Simulation summary

The (101̄0) surface of ruthenium monoboride (RuB) (P6₃/mmc) (t_film = 7.4 Å) was studied in hybrid DFT (HSE06) (remark: doubtful: it includes the strain energy of another functional's geometry), where its γ_surf equals 2.42 J/m^2.
a Pb₃SSe₂(010) slab (C2/c) (t_film = 19.2 Å) was studied in DFT-PBEsol, where its γ_surf equals 0.45 J/m^2.
a Hf₂Ni₂GaBi(100) slab (I4̄2d) (t_film = 8.5 Å) was studied in PET-OMat-S (machine-learned potential), where its γ_surf equals 1.55 J/m^2.
The (100) surface of Sb5Se5S2 (C2/m) (6.6 Å film) was studied in DFT-PBEsol, where its γ_surf equals 0.36 J/m^2.
Within DFT-PBEsol, a CoTi₂S₄(010) slab (C2/m) (t_film = 5.0 Å) is found to have a γ_surf of 1.07 J/m^2.
Within WC, a La₃Pd₆Zn₂Al(101̄0) slab (P3̄m1) (t_film = 9.8 Å) (remark: doubtful: it includes the strain energy of another functional's geometry) is found to have a γ_surf of 1.27 J/m^2.
Within DFT (r2SCAN), a TaPd₆Cu₅(010) slab (Cmmm) (t_film = 17.6 Å) is found to have a γ_surf of 1.60 J/m^2.
Within PET-OMat-S (machine-learned potential), the (101) surface of BaSc2As2 (I4/mmm) (12.5 Å film) is found to have a γ_surf of 0.74 J/m^2.